With PBEsol ΔSCF on r2SCAN+rVV10 geometries, we obtain for a surface Ni atom (bonded to H and 9 Ni; level with the adsorbate-free surface's top heavy atom; one of 2 alike) beside the adsorbed product of the step N2H4 → NHNH2* + H* (N2H4 dissociates at a bond to H) on bare Ni(111) (coverage 1.20 per nm²) (remark: its calibration, in a metal, may not carry over; the product may have lower forms; about the mean of a spin-split line) a binding energy of the Ni 2p3/2 photoemission line (zero at the Fermi level, calibrated using one measured line) of 851.90 eV.
Calculations on a surface Ni atom (bonded to 6 Al and 4 Ni, and to Nb of the adsorbate; 0.2 Å below the adsorbate-free surface's top heavy atom) beside intact adsorbed NbCl5 on bare NiAl(110) (coverage 1.08 per nm²) with RPBE ΔSCF on r2SCAN+rVV10 geometries (remark: its lab check passed, but had no case like this) yield a binding energy of the Ni 2p3/2 photoemission line (zero at the Fermi level, calibrated using one measured line) of 853.19 eV and an E<sub>B</sub>(Ni 2p3/2) − E<sub>B</sub>(substrate Ni 2p3/2) of 0.32 eV.
With r2SCAN ΔSCF on r2SCAN+rVV10 geometries, we obtain for a surface Ni atom (bonded to 4 Si, and to Cl of the adsorbate; 0.1 Å above the adsorbate-free surface's top heavy atom; one of 2 alike) beside intact adsorbed PCl3 on clean (010)-oriented NiSi surface (Pnma convention, b shorter than a and c) (adsorption density 0.89 nm⁻²) (remark: its lab check passed, but had no case like this; the thin slab distorts; the surface is metastable, as it has a lower form; its calibration, in a metal, may not carry over; at best metastable, as a reacted form is lower) a binding energy of the Ni 2p3/2 photoemission line (zero at the Fermi level, calibrated using one measured line) of 852.95 eV.
With PBEsol ΔSCF on r2SCAN+rVV10 geometries, we obtain for a Ni atom (in C3NiO3; bonded to 3 C, and to 3 Cu of the surface) of the adsorbed product of the step Ni(CO)4 → Ni(CO)3* + CO* on adsorbate-free Cu(111) (adsorption density 1.14 nm⁻²) (remark: its lab check passed, but had no case like this; its calibration, in a metal, may not carry over; the product may have lower forms; less sure for a transition metal in a compound) a binding energy of the Ni 2p3/2 photoemission line (zero at the Fermi level, calibrated using one measured line) of 854.11 eV.